Calculated properties

r2SCAN+rVV10//rev-vdW-DF2 predicts that cleavage of hydrogen from surface-bound C2H4, with CH2CH and H both staying adsorbed, on Mo5Si3(110) terminated by silicon (remark: not checked against measurements) has a reaction energy (each species adsorbed separately) of 0.25 eV.